Calculated properties

HSE06@PBE predicts that Zn2CdS2Se (space group Imm2, orthorhombic) has a theoretical band-gap energy of 2.2 eV.
PBE gives Pt3NiGeSi3 (space group Pm, monoclinic) (-3.6% biaxial strain in the (010) plane) a density of electronic states g(E) within roughly 0.2 eV on either side of the Fermi level of 0.292 states/eV per atom, a total energy per atom referenced to zero strain of 29.82 meV per atom and an average of the two in-plane principal stresses (tension taken as positive) of -9.147 GPa.
PBEsol gives chalcopyrite zinc tin arsenide (remark: doubtful) a VRH shear modulus G of 29.34 GPa, a Hill Young's modulus EH of 75.89 GPa, a c11 of 86.86 GPa, a c12 of 48.51 GPa, a c13 of 47.60 GPa and a c33 of 89.19 GPa. In the lab, ZnSnAs2 (I-42d) shows a Young's modulus of 98 GPa.
r2SCAN gives AlLaPbO4 (space group I4mm, tetragonal) a volume of 13 Å³ per atom.